Calculations on rubidium lithium zinc sulfide (RbLiZnS₂) (C2/c, monoclinic) with r2SCAN+D4+SOC yield a calculated band gap of 3.38 eV.
With DFT-r2SCAN, we obtain for intermetallic IrPb (P6₃/mmc, hexagonal) a calculated band gap of 0.00 eV.
With DFT-PBEsol, we obtain for Sc3TaN4 (Cmmm) a calculated band gap of 0.00 eV.
With DFT-HSE06, we obtain for intermetallic Rh₂IrAl₃ (P4/mmm, tetragonal) a calculated band gap of 0.00 eV.
Calculations on ordered Hf₀.₇₅Zr₀.₂₅Ta₀.₅Nb₀.₅Ge (C2, monoclinic) with DFT-PBEsol yield a calculated band gap of 0.00 eV.
Calculations on TiSi2C3 (P3m1) (-0.5% biaxial strain in the (10-10) plane) with RS-DDH yield a calculated band gap of 1.80 eV.
With DFT-r2SCAN, we obtain for intermetallic Ta₃Pd (Cmmm, orthorhombic) a calculated band gap of 0.00 eV.
Calculations on potassium indium oxide (KInO₂) (R3m, rhombohedral) (on the lattice of KScO2) with DFT-PBEsol yield a calculated band gap of 2.60 eV.
Calculations on ScSbS₂F₂ (Pmn2₁, orthorhombic) with HSE06+D3(BJ) yield a calculated band gap of 3.26 eV.
With DFT (LDA), we obtain for intermetallic ScTa₃Zr₂ (P6̄2m, hexagonal) (on the lattice of ScHf3Zr2) a calculated band gap of 0.00 eV.
Calculations on silver zinc iodide (Ag₂ZnI₄) (P4̄2m, tetragonal) with DFT-PBEsol yield a calculated band gap of 1.83 eV.
With DFT-HSE06, we obtain for titanium molybdenum silicide (Ti₃MoSi₂) (Fmm2, orthorhombic) (+1% uniaxial strain along [010]) a calculated band gap of 0.00 eV.
Calculations on sodium mercury gallium telluride (NaHg₂GaTe₄) (I4̄2m, tetragonal) (on the lattice of AgHg2GaTe4) with revM06 yield a calculated band gap of 2.45 eV.
With TASK, we obtain for B3As2Sb (P3m1) (-1.5% biaxial strain in the (10-10) plane) a calculated band gap of 0.84 eV.
With mBJ, we obtain for MgCd2Zn5Se8 (P3m1) a calculated band gap of 2.36 eV.
Calculations on copper zinc hafnium sulfide (Cu₂ZnHfS₄) (I4̄2m, tetragonal) (+1.6% biaxial strain in the (001) plane, other dimensions held) with DFT-PBEsol yield a calculated band gap of 1.18 eV.